First-principles data

r2SCAN predicts that V2GaLiO7 [C2] has a largest single-site spin moment (m_max) of 0.000 μ_B.